Calculated properties

At the r2SCAN level, the type-I clathrate Ge₁₉Sb₄I₄(110) surface shows a surface energy γ of 0.54 J/m².